First-principles data

formula  space group  case  functional  remark  result  experiment
Ca1 K2 S4 Sn2  C2/m, monoclinic  +1.2% equibiaxial strain in (100)  PBEsol  -  strain energy 0.815 meV atom⁻¹; ⟨σ∥⟩ (tension positive) 0.359 GPa  -
Li1 Mg1 Pt2 Sc2  P-1, triclinic  -  HISS+SOC  -  mean density of states in a window of roughly ±0.4 eV centred on EF 0.467 states/eV per atom; MgScPt–LiScPt mixing energy (Cmcm endmembers as reference) 0.163 meV atom⁻¹  -
CdIn2S4  I-42m  +1.5% shear strain between [001] and [100]  HSE06  -  calculated lowest direct bandgap 2.356 eV  unstrained CdIn2S4 (Fd-3m): smallest direct gap = 2.47 eV (300 K, photovoltaic effect)
Ca1 Ge2 Pt1 Si1  I4mm, tetragonal  -  LDA  without LO-TO splitting  highest phonon wavenumber at q = 0 (without LO–TO splitting) 393 cm-1  -
FeRu3Ga12  Amm2  -  PBEsol  -  average volume per atom 17 Å³ per atom  -
ordered CaAg4Zn0.5Hg0.5  P-6m2, hexagonal  -  PBEsol  -  incompressibility 81 GPa  -
Ag4 Au1 Rh1  Pmmm, orthorhombic  -  PBEsol  -  average volume per atom 16 Å³ per atom  -
rhombohedral BiAlO3  -  -  HSE06  doubtful: it includes the strain energy of another functional's geometry  formation energy per atom -2.1 eV atom⁻¹  -